Calculated properties

| formula | symmetry | system | functional | remark | result |
|---|---|---|---|---|---|
| titanium diboride (TiB<sub>2</sub>) | P6/mmm | solute Ge atoms, chemical-potential range limited by precipitation of the pure elements or by vacancies forming spontaneously, without other compounds as competing phases | optB86b-vdW on r2SCAN geometries | the same calculation in r2SCAN missed its lab check; may not be converged with the cell's size; this route is in doubt | Ti-rich equilibrium activation enthalpy of diffusion via V_Ti, with its most stable site as the zero of energy 13.73 eV; Q (V_Ti mechanism, equilibrium, B-rich, from the most stable site) 6.06 eV |
| a-InZnO (In:Zn = 1:5) | - | In atom (with a share of the trapped electrons; neighbours O at 2.15, 2.25 and 2.48 Å; nearest metal Zn at 2.71 Å; 2.31 Å from the defect) at an O vacancy holding one H (charge -1; as H on metal; the missing O was bonded to 2 In and 2 Zn; nearest metals Zn at 1.8 Å, Zn at 2.0 Å, In at 2.3 Å, In at 2.7 Å and Zn at 3.4 Å) | r2SCAN ΔSCF | not checked against measurements; a learned potential made the glass; it may ionize in a larger cell; metals trap two of the electrons, and in HSE06 such forms are almost never as stable as charge +1; without the cell's charged background, about 0.2 eV higher per unit of positive charge | In 3d core-level binding energy shift relative to the In average in the defect-free film -0.77 eV |
| a-GaZnO (Ga:Zn = 1:1) | - | Zn atom (bonded to 3 O; to 4 O without the defect; 3.92 Å from the defect) at an O vacancy (charge +2; the missing O was bonded to 2 Ga and 1 Zn; nearest metals Zn at 2.1 Å, Ga at 2.1 Å, Ga at 2.5 Å, Ga at 3.1 Å and Ga at 3.7 Å) | DFT-r2SCAN | not checked against measurements; a learned potential made the glass; includes a lasting rearrangement of the glass; without the cell's charged background, about 0.2 eV higher per unit of positive charge; with the core hole its sign may differ | initial-state chemical shift of the Zn 1s binding energy from its mean in the defect-free film -0.21 eV; Zn 1s binding energy shift in the initial-state approximation, relative to the same atom without the defect -0.10 eV |
| encounter complex for gas-phase conversion of TiHBr<sub>3</sub> and AlH<sub>3</sub> into TiH<sub>2</sub>Br<sub>2</sub> and AlH<sub>2</sub>Br by ligand exchange | - | spin multiplicity 1 | ωB97X-D3(BJ) | - | H-Al Mayer bond order (extra bond between the reactants) 0.58; sum of Hirshfeld charges on the atoms of the first reactant -0.19 e |
| monoclinic zirconia | P2<sub>1</sub>/c | C interstitial, spin-polarized, total moment 0 μB at charge state 0 and 1 μB at charge state -1, not the lowest-energy structure but a metastable one at charge state 0 | HISS | one charge is never the lowest (negative U); a lower electronic state was found; the host also self-traps holes; from an extrapolated curve; such barriers missed their lab check, and real ones can be far lower | ΔE<sub>b</sub> for hole capture, q = -1 (classical, from potential energy curves along the configuration coordinate) 1.56 eV |
| α-cristobalite SiO<sub>2</sub>(101) with 4.9 Q³ silanols/nm² | - | surface O atom (bonded to Si, and to Ta of the adsorbate; 0.1 Å above the adsorbate-free surface's top heavy atom) beside the adsorbed product of the step O-Ta(NMe2)4* + H → O-Ta(NMe2)3(NMeCH2)* + H2 (earlier: Ta(NMe2)5 binds at O-H and loses NMe2 as HNMe2), at a coverage of 0.61/nm² | r2SCAN+rVV10 | the product may have lower forms | bond distance R(O–Si) 1.59 angstrom; surface–adsorbate O–Ta bond length 2.00 angstrom |
| ferroelectric o-phase (Pca21) ZrO<sub>2</sub> (111) layer between two grounded Ru (0001) contacts | - | single-domain film of 8 cation planes, atomically sharp contacts to hcp ruthenium strained to match it, polarization with respect to the cubic fluorite phase | PBEsol with a finer k-mesh on r2SCAN+rVV10 geometries | the same calculation in r2SCAN+rVV10 missed its lab check; includes any change in the interface's bonding | change in the interfacial barrier E<sub>C</sub> − E<sub>F</sub> on ferroelectric switching (P away from minus toward the electrode) -0.22 eV |
| PdSi | Pnma | MnP-type structure, axes b < a < c, in tension along [001], other stresses relaxed | DFT-r2SCAN | - | σ<sub>true</sub> (tension, ε = 15%) 11.7 GPa; σ<sub>true</sub> (tension, ε = 17.5%) 11.5 GPa; σ<sub>true</sub> (tension, ε = 20%) 9.72 GPa |
| clean GaAs(110) surface | - | C atom (in C6H14N; bonded to 3 H and C; one of 4 alike) of the adsorbed product of the step SiH3(NiPr2) → SiH3* + NiPr2*, at a coverage of 0.74/nm² | r2SCAN on r2SCAN+rVV10 geometries | the product may have lower forms | atoms-in-molecules (AIM) charge on C in the ground state -0.01 e; Q<sub>Bader</sub> of C (final state, incl. core-hole charge) -1.09 e; increase in the adsorbate's Bader electron population with the core hole (an overestimate of the charge transfer) 0.21; range of initial-state C 1s core-level shifts among like atoms (max − min) 0.18 eV |
| amorphous oxide with a metal composition of In:Ga:Zn = 4:1:1 | - | H atom (of a hydroxyl; nearest O at 0.965 and 2.40 Å; its O has In at 2.28 Å (which has 6 O), In at 2.41 Å (6 O), In at 2.48 Å (6 O)) at interstitial H (charge +1; as a hydroxyl; nearest metals In at 2.7 Å, Zn at 2.7 Å, Zn at 2.8 Å, In at 2.8 Å and In at 2.9 Å) | LAK on r2SCAN geometries | such values missed their lab check, which had only other elements; a learned potential made the glass | ²H quadrupolar coupling constant (C_Q) 0.311 MHz; EFG asymmetry parameter η 0.04 |
| bare Ir(111) | - | surface Ir atom (bonded to 9 Ir, and to O of the adsorbate; 0.1 Å above the adsorbate-free surface's top heavy atom) beside intact adsorbed tBuOH, coverage 0.98 per nm² | PBEsol ΔSCF on r2SCAN+rVV10 geometries | its lab check passed, but had no case like this | Ir 4f7/2 core-level binding energy relative to E<sub>F</sub> (calibrated against one experimental peak) 60.62 eV; Ir 4f7/2 chemical shift referenced to the substrate's own Ir 4f7/2 line -0.19 eV |
| molybdenum monocarbide (MoC) | P-6m2 | bound F–vacancy pair, with the vacancy on the Mo site,, F environment: 5 Mo + 4 C, off-lattice host C | RPBE on rescaled r2SCAN geometries | not checked against measurements | binding energy of interstitial fluorine to the vacancy excluding ZPE (positive for attraction) 3.75 eV; trapping energy of interstitial fluorine at the vacancy (positive if trapping is favourable, including r2SCAN zero-point energy) 3.76 eV |
| aluminum phosphide (AlP) | F-43m | (111)[1-10] shear loading, all other σ<sub>ij</sub> = 0 | HSE06 on r2SCAN geometries | the same calculation in r2SCAN missed its lab check | τ<sub>ideal</sub> (est. at r2SCAN γ<sub>peak</sub>) 8.70 GPa |
| interstitial O near the interface of Al2O3 on Ge(001) | - | 0.5 Å into the Ge from interface 2, the lower (001) face of Ge against Al2O3, bonded to 3 Ge at charge 0, bonded to 1 Al + 2 Ge at charge -2, Fermi level at the VBM of Ge, against O2 molecules | HISS | one site in one model; includes a wider rearrangement of the stack; the defect moves or rebonds away from this site; not converged with the cell's size; its depth differs with its charge; not checked against measurements | E<sub>form</sub>(q = -2) 0.48 eV |
| the reaction H2* → 2 H* on Mo(110) precovered with 1.7 acac per nm² | - | 1.75 nm² cell, acac: acetylacetonate | harmonic transition-state theory on r2SCAN+rVV10//rev-vdW-DF2 | the same calculation in rev-vdW-DF2 missed its lab check on clean surfaces' barriers; the search may have missed a lower arrangement of the layer | log10 of the forward rate coefficient in s⁻¹ at 200 °C 12.6; log10 of the forward rate coefficient in s⁻¹ at 300 °C 12.7; log10 of the forward rate coefficient in s⁻¹ at 400 °C 12.8; log10 of the backward rate constant in site⁻¹ s⁻¹ at 300 °C and unit coverages 1.8; common logarithm of the reaction probability per surface collision from the gas phase at 300 °C, layer blocking not included 0.0 |
| amorphous In-Ga-Zn oxide (In:Ga:Zn = 5:1:6) | - | O atom (bonded to 3 In and 1 Zn at 1.99 to 2.20 Å), defect-free, quenched sample 6 | HSE06 on r2SCAN geometries | such values missed their lab check; a learned potential made the glass | ¹⁷O C_Q 3.39 MHz |